First-principles data

Calculations on interstitial H near the a-HfO2/a-In3GaZn2O8 interface (0.8 Å into the amorphous In3GaZn2O8 from interface 2, bonded to 1 O at charge +1, bonded to 1 In at charge -1) with HISS (remark: one site in one model; one charge is only metastable; the same calculation in HSE06 missed its lab check) yield a transition level above valence band of amorphous In3GaZn2O8 (+1/-1) of 4.11 eV. With TASK, we obtain for interstitial H near the interface of amorphous Al2O3 on amorphous In3GaZn2O8 (5.8 Å into the amorphous Al2O3 from interface 1, bonded to 1 O at charge +1, bonded to 2 Al at charge -1) (remark: one site in one model; one charge is only metastable; its depth differs with its charge; the same calculation in HSE06 missed its lab check) a transition level above valence band of amorphous In3GaZn2O8 (+1/0) of 4.34 eV and a transition level above valence band of amorphous In3GaZn2O8 (+1/-1) of 2.69 eV.